DFT results

According to r2SCAN+D3(BJ), a neutral Zr antisite on the Nb site (Zr_Nb) in HfZrNb2S8 in C2/m, #12 (supercell size: 24 atoms) has a density of electronic states g(E) within roughly 0.4 eV on either side of the Fermi level of 0.330 states/eV per atom.
At the r2SCAN+SOC level, Ni-site Co (Co_Ni) in HfNbNiSi2 in C2/m, #12 (site fraction 1/6) shows a density of electronic states g(E) within roughly 0.4 eV on either side of the Fermi level of 0.510 states/eV per atom.
According to TM, Ta substituting for Ti in ZrTiSe4 in P2/m (1 in 4) has a density of electronic states g(E) within roughly 0.4 eV on either side of the Fermi level of 0.345 states/eV per atom.
At the DFT-LDA level, Au-site vanadium in fluorite-type AuIn2 (site fraction 1/8) shows a density of electronic states g(E) within roughly 0.4 eV on either side of the Fermi level of 0.451 states/eV per atom, a DOS spin polarization near EF of 3.72 %, a net spin magnetization integrated over the cell of 2.192 μB and a maximum atom-resolved spin moment of 1.804 μB.